## O-deficient site (V_O) with 2 F added, close to the a-Al2O3/a-InGaZn4O7 interface, a-InGaZn4O7 side of interface 1, d = 2.2 Å
HSE results
remark: one site in one model; a lower structure may be missing; not checked against measurements
binding energy (positive if bound) relative to 2 separate atoms of interstitial F 7.0 Å into the amorphous InGaZn4O7, Fermi level at the VBM of amorphous InGaZn4O7: -3.33 eV
dissociation energy into 2 separate interstitial F atoms 7.0 Å into amorphous InGaZn4O7 (positive if bound), Fermi level at midgap in amorphous InGaZn4O7: 1.62 eV